Computed values

| crystal | case | method | remark | log10 of the zero-point-corrected forward rate per second (at 125 °C) | log10 of the zero-point-corrected forward rate per second (at 400 °C) | log10 of the zero-point-corrected reverse rate per second (at 125 °C) | log10 of the zero-point-corrected reverse rate per second (at 400 °C) |
|---|---|---|---|---|---|---|---|
| near-interface O vacancy in SiO2/Si(001) | 0.0 Å into the Si from interface 1, total charge 0, reaction: among the atoms of Si-Si + HCl, a step that breaks Si-Si and Cl-H and forms Si-H, Si-H and Si-Cl | r2SCAN + transition-state theory with a kT/h prefactor | one path at one site in one model; a more direct path may be much lower; not checked against measurements | -0.1 | 5.4 | 6.7 | 9.5 |